{"formula": "tetragonal Ca-Y compound Ca3Y", "sg": "P4/nmm, #129", "case": "(0 0 1) slab, t_film = 21.5 Å", "xc": "DFT (r2SCAN)", "mean nearest-neighbour (NN) spacing [Å]": 3.749, "separation of the film's two opposite outermost atomic planes [Å]": 18.44, "minimum atomic pair distance r_min [Å]": 3.482}
{"formula": "orthorhombic Ag2ClBr", "sg": "Fmm2, #42", "case": "(0 1 0) slab, t_film = 5.9 Å", "xc": "WC", "theoretical minimum vertical band gap [eV]": 1.909}
{"formula": "rhombohedral Cu-In-Sn compound CuInSn", "sg": "R-3m, #166", "case": "(11-20) slab, t_film = 6.7 Å", "xc": "PET-OMat-S (machine-learned potential)", "surface energy σ [J/m²]": 0.52}
{"formula": "A15 Ta3Au", "case": "Nb_Au, site fraction 1/8", "xc": "DFT (PBEsol)", "density of states within about 0.4 eV of the Fermi energy [states/eV per atom]": 1.010}
{"formula": "rhombohedral Mn-Co-Al compound MnCo2Al4", "sg": "R-3m, #166", "case": "Al_i^{0}, 42-atom simulation cell, with respect to the elemental phases", "xc": "DFT (r2SCAN)", "defect formation enthalpy ΔH_f [eV]": 0.64}
{"formula": "PdCoO2 delafossite", "xc": "DFT (PBEsol)", "density of states within about 0.4 eV of the Fermi energy [states/eV per atom]": 0.327}
{"formula": "rhombohedral Al5As2Sb3", "sg": "R3m, #160", "xc": "DFT (r2SCAN)", "heat of formation [eV per atom]": -0.37}
{"formula": "trigonal RuCoPbO6 (ruthenium cobalt lead oxide)", "sg": "P312, #149", "xc": "DFT (PBEsol)", "polycrystalline transverse sound velocity [km s⁻¹]": 2.700, "θ_D from the mean sound velocity [K]": 389.3}
{"formula": "cubic La-Y-Ag-Zn compound LaYAgZn", "sg": "F-43m, #216", "xc": "hybrid DFT (HSE06)", "theoretical VBM–CBM gap [eV]": 0.00}
{"formula": "rhombohedral CdZnIn4O8 (cadmium zinc indium oxide)", "sg": "R3m, #160", "case": "Va_Zn^{0}, 56-atom simulation cell, with respect to the elemental phases", "xc": "DFT (r2SCAN)", "defect formation enthalpy ΔH_f [eV]": 6.11}
{"formula": "PtCu3", "sg": "I4/mmm", "case": "(100) surface, 5.6 Å film", "xc": "hybrid DFT (HSE06)", "electron work function [eV]": 4.66}
{"formula": "tetragonal HfAlC2 (hafnium aluminum carbide)", "sg": "P4/mmm, #123", "case": "Va_Hf^{0}, 32 atoms per supercell", "xc": "DFT (r2SCAN)", "density of states within about 0.4 eV of the Fermi energy [states/eV per atom]": 0.512}
{"formula": "Ta3Pd2", "sg": "I4/mmm", "case": "neutral Ta vacancy (next to 2 Pd and 12 Ta), 25-atom cell", "xc": "DFT (PBEsol)", "density of states within about 0.4 eV of the Fermi energy [states/eV per atom]": 0.750}
{"formula": "YB", "sg": "Cmcm", "case": "(100) surface, 5.3 Å film", "xc": "hybrid DFT (HSE06)", "theoretical VBM–CBM gap [eV]": 0.00}
{"formula": "monoclinic SnSi5N8", "sg": "Pm, #6", "xc": "DFT (PBEsol)", "hole eff. mass (directional harmonic avg.) [m0]": 1.256, "mixing energy relative to Si3N4 and Sn3N4 in the P63/m structure [meV atom⁻¹]": 88.98}
{"formula": "cubic LaRhSi (lanthanum rhodium silicide)", "sg": "P2_13, #198", "case": "(0 0 1) slab, t_film = 9.5 Å", "xc": "DFT (r2SCAN)", "density of states within about 0.2 eV of the Fermi energy [states/eV per atom]": 0.706}
{"formula": "Ge2Si5", "sg": "I-4m2", "xc": "GW (G0W0 from r2SCAN)", "theoretical max. energy gap near E_F [eV]": 0.986, "theoretical energy gap between occupied and unoccupied states [eV]": 0.986}
{"formula": "rhombohedral Pt-Au-Ag compound PtAuAg2", "sg": "R-3m, #166", "case": "(11-20) slab, t_film = 8.4 Å", "xc": "DFT (PBEsol)", "surface energy σ [J/m²]": 1.51}
{"formula": "tellurium trioxide", "case": "N_O in a sheet, site fraction 1/24", "xc": "hybrid DFT (HSE06)", "theoretical max. energy gap near E_F [eV]": 3.220, "theoretical energy gap between occupied and unoccupied states [eV]": 3.220, "total spin moment m_s of the cell [μ_B]": 1, "highest spin moment of any atom [μ_B]": 0.646}
{"formula": "Zr2InN MAX phase", "case": "W_Zr, site fraction 1/16", "xc": "HISS", "density of states within about 0.4 eV of the Fermi energy [states/eV per atom]": 0.317}
{"formula": "tetragonal Rb4KI5 (rubidium potassium iodide)", "sg": "I4/mmm, #139", "xc": "DFT (PBEsol)", "softest optical mode frequency at q = 0 (negative if unstable) [cm-1]": 14.77}
{"formula": "hexagonal neptunium trichloride", "sg": "P6_3/m, #176", "case": "(0001) slab, t_film = 6.3 Å", "xc": "DFT (PBEsol)", "conduction band minimum below the vacuum level [eV]": 4.11}
{"formula": "wurtzite zinc sulfide", "case": "Cr_Zn, site fraction 1/18", "xc": "DFT (PBEsol)", "total spin moment m_s of the cell [μ_B]": 4, "highest spin moment of any atom [μ_B]": 3.264}
{"formula": "KSnH", "sg": "P21/m", "xc": "hybrid DFT (HSE06)", "atomic volume [Å^3/atom]": 28.0}